{"compound": "PtSi(210) (MnP structure) with a CuPd(110) overlayer", "method": "r²SCAN+rVV10", "metal–substrate distance [Å]": 1.52}
{"compound": "CoSi(001) (FeSi structure) with an Al₃Sc(111) overlayer", "method": "r²SCAN+rVV10", "metal–substrate distance [Å]": 1.90}
{"compound": "Au(111) on PbWO4(101) (scheelite structure)", "method": "r²SCAN+rVV10", "metal–substrate distance [Å]": 2.56}
{"compound": "Mo₂C(101) (ζ-Fe2N structure) with a CuAu(101) overlayer", "method": "r²SCAN+rVV10", "metal–substrate distance [Å]": 1.93}
{"compound": "Ag(001) on CaTiO3(001) (orthorhombic perovskite structure)", "method": "r²SCAN+rVV10", "metal–substrate distance [Å]": 2.24}
{"compound": "Hf-ended SrHfO₃(010) (orthorhombic perovskite structure) with a Cu(001) overlayer", "method": "r²SCAN+rVV10", "metal–substrate distance [Å]": 1.95}
{"compound": "Pb(111) on PtCoO2(01−12) (delafossite structure)", "method": "r²SCAN+rVV10", "metal–substrate distance [Å]": 1.95}
{"compound": "KTaO₃(110) (cubic perovskite structure) with a Ni(111) overlayer", "method": "r²SCAN+rVV10", "metal–substrate distance [Å]": 1.44}
{"compound": "CuPd(110) on LaScO3(010) (orthorhombic perovskite structure)", "method": "r²SCAN+rVV10", "metal–substrate distance [Å]": 1.89}
{"compound": "BaF₂(111) (fluorite structure) with a Tl(0001) overlayer", "method": "r²SCAN+rVV10", "metal–substrate distance [Å]": 2.85}
{"compound": "Al₂SiO₅(101) (andalusite structure) with a Co(0001) overlayer", "method": "r²SCAN+rVV10", "metal–substrate distance [Å]": 1.62}
{"compound": "SrO(001) (rock salt structure) with a Ni(001) overlayer", "method": "r²SCAN+rVV10", "metal–substrate distance [Å]": 2.36}
{"compound": "Pt₂Si(100) (ThH2 structure) with an Al(111) overlayer", "method": "r²SCAN+rVV10", "metal–substrate distance [Å]": 1.91}
{"compound": "Ir(111) on CaSnO3(001) (orthorhombic perovskite structure)", "method": "r²SCAN+rVV10", "metal–substrate distance [Å]": 1.90}
{"compound": "MgSiN₂(010) (β-NaFeO2 structure) with an Ag(111) overlayer", "method": "r²SCAN+rVV10", "metal–substrate distance [Å]": 2.13}
{"compound": "TaSi₂(10−11) (C40 structure) with a Li(110) overlayer", "method": "r²SCAN+rVV10", "metal–substrate distance [Å]": 1.38}